Calculated properties

## F⁻ + SiF⁺ ion-pair channel of gas-phase SiF₂ under electron impact
ωB97M-V//ωB97X-D3(BJ) results
remark: not checked against measurements
thermochemical reaction threshold ΔE(0 K): 10.49 eV

## the gas-phase dissociative ionization e⁻ + MnOCl2 → MnCl2 + O⁺ + 2 e⁻
B2GP-PLYP-D3(BJ)//ωB97X-D3(BJ) results
remark: not checked against measurements; the double hybrid and the other functionals disagree; spin-contaminated
thermochemical reaction threshold ΔE(0 K): 15.24 eV

## F⁻ + SeH⁺ ion-pair channel of gas-phase SeHF under electron impact
CCSD(T)//ωB97X-D3(BJ) results
remark: not checked against measurements
thermochemical reaction threshold ΔE(0 K): 9.68 eV

## gas-phase dissociative electron attachment e⁻ + RuMe3 → RuMe2 + CH3⁻
r²SCAN-D4//ωB97X-D3(BJ) results
remark: not checked against measurements
thermochemical reaction threshold ΔE(0 K): 2.56 eV

## gas-phase DI channel e⁻ + WOF₄(AsH₃) → 2e⁻ + WOF₃(AsH₃)⁺ + F
B2GP-PLYP-D3(BJ)//ωB97X-D3(BJ) results
remark: not checked against measurements
thermochemical reaction threshold ΔE(0 K): 12.55 eV

## the gas-phase ion-pair formation e⁻ + Ta(CH2Ph)Cl4 → Ta(CH2Ph)Cl3⁺ + Cl⁻ + e⁻
r²SCAN-D4//ωB97X-D3(BJ) results
remark: not checked against measurements
thermochemical reaction threshold ΔE(0 K): 6.52 eV

## the gas-phase ion-pair formation e⁻ + SiMe3(OMe) → SiMe2(OMe)⁺ + CH3⁻ + e⁻
r²SCAN-D4//ωB97X-D3(BJ) results
remark: not checked against measurements
thermochemical reaction threshold ΔE(0 K): 9.86 eV

## the gas-phase ion-pair formation e⁻ + Ge(CH2SiMe3)Cl3 → Ge(CH2SiMe3)Cl2⁺ + Cl⁻ + e⁻
B2GP-PLYP-D3(BJ)//ωB97X-D3(BJ) results
remark: not checked against measurements
thermochemical reaction threshold ΔE(0 K): 7.59 eV

## gas-phase DI channel e⁻ + CFClBr₂ → 2e⁻ + CFClBr⁺ + Br
B2GP-PLYP-D3(BJ)//ωB97X-D3(BJ) results
remark: this method's mean absolute error is over its lab check's limit
thermochemical reaction threshold ΔE(0 K): 10.51 eV

## the gas-phase dissociative ionization e⁻ + GaCl2(NH3) → GaCl2⁺ + NH3 + 2 e⁻
B2GP-PLYP-D3(BJ)//ωB97X-D3(BJ) results
remark: not checked against measurements
thermochemical reaction threshold ΔE(0 K): 9.04 eV

## gas-phase DI channel e⁻ + CrOBr₃ → 2e⁻ + CrOBr₂⁺ + Br
CCSD(T)//ωB97X-D3(BJ) results
remark: not checked against measurements; some of this molecule's thresholds have a large triples correction
thermochemical reaction threshold ΔE(0 K): 11.93 eV

## dissociative electron capture by gaseous CF₃CH₂OCF₂CHF₂ to give CHF₂CF₂OCHCF₃ + H⁻, parent molecule: 1,1,2,2-tetrafluoroethyl 2,2,2-trifluoroethyl ether
r²SCAN-D4//ωB97X-D3(BJ) results
remark: not checked against measurements
thermochemical reaction threshold ΔE(0 K): 3.33 eV

## gas-phase dissociative ionization e⁻ + GaMe(iPr) → Ga(iPr)⁺ + CH3 + 2 e⁻
PBE0-D3(BJ)//ωB97X-D3(BJ) results
remark: not checked against measurements
thermochemical reaction threshold ΔE(0 K): 8.41 eV

## gas-phase dissociative electron attachment e⁻ + SiCl3(NHtBu) → SiCl3 + NHtBu⁻
ωB97M-V//ωB97X-D3(BJ) results
remark: not checked against measurements
thermochemical reaction threshold ΔE(0 K): 3.82 eV

## dissociative electron capture by gaseous SnF₂I to give SnFI + F⁻
ωB97M-V//ωB97X-D3(BJ) results
remark: not checked against measurements
thermochemical reaction threshold ΔE(0 K): -0.36 eV

## gas-phase dissociative electron attachment e⁻ + GaH2(NMe3) → GaH(NMe3) + H⁻
PBE0-D3(BJ)//ωB97X-D3(BJ) results
remark: not checked against measurements
thermochemical reaction threshold ΔE(0 K): 1.39 eV

## gas-phase ion-pair formation e⁻ + IrMeF3 → IrF3⁻ + CH3⁺ + e⁻
ωB97M-V//ωB97X-D3(BJ) results
remark: not checked against measurements; a ground state's spin is unsure
thermochemical reaction threshold ΔE(0 K): 8.88 eV

## the gas-phase dissociative ionization e⁻ + HfCp(OMe)2 → Hf(OMe)2⁺ + Cp + 2 e⁻
ωB97M-V//ωB97X-D3(BJ) results
remark: not checked against measurements
thermochemical reaction threshold ΔE(0 K): 10.41 eV

## gas-phase dissociative ionization e⁻ + AlH(SMe) → Al(SMe)⁺ + H + 2 e⁻
B2GP-PLYP-D3(BJ)//ωB97X-D3(BJ) results
remark: not checked against measurements
thermochemical reaction threshold ΔE(0 K): 9.91 eV

## polar dissociation of an isolated RuI₂(CO) molecule to RuI₂⁻ and CO⁺ by electron impact
CCSD(T)//ωB97X-D3(BJ) results
remark: not checked against measurements
thermochemical reaction threshold ΔE(0 K): 12.53 eV

## gas-phase dissociative ionization e⁻ + Hf(NMe2)2 → Hf(NMe2)⁺ + NMe2 + 2 e⁻
PBE0-D3(BJ)//ωB97X-D3(BJ) results
remark: not checked against measurements
thermochemical reaction threshold ΔE(0 K): 9.71 eV

## the gas-phase dissociative ionization e⁻ + Te(CF3) → Te + CF3⁺ + 2 e⁻
ωB97M-V//ωB97X-D3(BJ) results
remark: not checked against measurements
thermochemical reaction threshold ΔE(0 K): 11.12 eV

## gas-phase dissociative electron attachment e⁻ + ZnEt(NHMe) → ZnEt + NHMe⁻
PBE0-D3(BJ)//ωB97X-D3(BJ) results
remark: not checked against measurements
thermochemical reaction threshold ΔE(0 K): 2.75 eV

## gas-phase dissociative ionization e⁻ + Ti(vinyl)(OMe)3 → Ti(vinyl)(OMe)2 + OCH3⁺ (rearranged) + 2 e⁻
r²SCAN-D4//ωB97X-D3(BJ) results
remark: not checked against measurements
thermochemical reaction threshold ΔE(0 K): 11.78 eV

## the gas-phase dissociative electron attachment e⁻ + WF3(OH) → WF2(OH) + F⁻
PBE0-D3(BJ)//ωB97X-D3(BJ) results
remark: not checked against measurements; a ground state's spin is unsure
thermochemical reaction threshold ΔE(0 K): 2.05 eV

## gas-phase ion-pair formation e⁻ + PH(tBu) → P(tBu)⁺ (rearranged) + H⁻ + e⁻
B2GP-PLYP-D3(BJ)//ωB97X-D3(BJ) results
remark: not checked against measurements
thermochemical reaction threshold ΔE(0 K): 9.82 eV

## gas-phase DI channel e⁻ + ScCl₂(NCO) → 2e⁻ + ScCl(NCO)⁺ + Cl
B2GP-PLYP-D3(BJ)//ωB97X-D3(BJ) results
remark: not checked against measurements
thermochemical reaction threshold ΔE(0 K): 12.15 eV

## gas-phase dissociative electron attachment e⁻ + InMe(OMe) → InMe⁻ + OCH3
B2GP-PLYP-D3(BJ)//ωB97X-D3(BJ) results
remark: not checked against measurements
thermochemical reaction threshold ΔE(0 K): 1.74 eV

## gas-phase dissociative ionization e⁻ + dmamp → (CH3)2NCH2C(CH3)2⁺ (rearranged) + O + 2 e⁻, parent molecule: 1-dimethylamino-2-methyl-2-propoxyl radical
PBE0-D3(BJ)//ωB97X-D3(BJ) results
remark: not checked against measurements
thermochemical reaction threshold ΔE(0 K): 9.44 eV

## gas-phase dissociative ionization e⁻ + LaMeCl2 → LaMeCl⁺ + Cl + 2 e⁻
CCSD(T)//ωB97X-D3(BJ) results
remark: not checked against measurements
thermochemical reaction threshold ΔE(0 K): 10.86 eV

## the gas-phase dissociative electron attachment e⁻ + CF2BrI → CF2Br⁻ + I
PBE0-D3(BJ)//ωB97X-D3(BJ) results
remark: not checked against measurements
thermochemical reaction threshold ΔE(0 K): -0.06 eV

## gas-phase dissociative ionization e⁻ + Hf(SiMe3)(OMe)3 → Hf(OMe)3 + SiMe3⁺ + 2 e⁻
ωB97M-V//ωB97X-D3(BJ) results
remark: not checked against measurements
thermochemical reaction threshold ΔE(0 K): 8.93 eV